BEEF-vdW run on orthorhombic Mn4PbSi3Sr2 in Amm2, in the unit cell of Sr2Mn4Si3Ge finished: DOS within ~0.2 eV of E_F = 0.475 states/eV per atom, spin polarization near the Fermi level = 9.65 %, highest spin magnetic moment among all atomic sites = 2.034 μ_B